Simulation summary

| crystal | symmetry | method | result |
|---|---|---|---|
| Sr<sub>2</sub>CuTaO<sub>6</sub> | #12 | r²SCAN | site magnetic moment (max.) 1.03 μB; spontaneous magnetization 0.00 T; energy change from FM to the most stable non-FM ordering -98 meV per magnetic atom |
| Ti<sub>3</sub>Fe<sub>4</sub>Pd<sub>2</sub>Ga<sub>3</sub> | #164 | r²SCAN | site magnetic moment (max.) 2.28 μB; spontaneous magnetization 0.00 T; absolute spin polarisation at the Fermi level 0.0 %; energy change from FM to the most stable non-FM ordering -15 meV per magnetic atom |